Ga vacancy near the SiO₂/Al₀.₂₅Ga₀.₇₅N interface, polar faces, 1.2-Å depth in Al₀.₂₅Ga₀.₇₅N relative to interface 2, (0001̄) (N-polar) Al₀.₂₅Ga₀.₇₅N face adjoining SiO₂, bonded to 4 N atoms by DFT (r2SCAN) (remark: one site in one model; a metastable level in HSE06; the defect moves or rebonds away from this site; includes a wider rearrangement of the stack; not converged with the cell's size; the same calculation in HSE06 missed its lab check) → transition level above valence band of Al0.25Ga0.75N (+2/-1) 1.26 eV, transition level above valence band of Al0.25Ga0.75N (0/-1) 1.03 eV
an N dangling bond (backed by three Ga) with added F near the interface of Si3N4 on the polar faces of Al0.25Ga0.75N, 1.0 Å into the Al0.25Ga0.75N from interface 2, the N face, (000-1), of Al0.25Ga0.75N against Si3N4 by DFT (r2SCAN) (remark: one site in one model; a lower structure may be missing; the passivant doesn't stay bonded at the defect; the defect moves or rebonds away from this site; its depth differs with its charge; the same calculation in HSE06 missed its lab check) → transition level above valence band of Al0.25Ga0.75N (-1/-2) 1.58 eV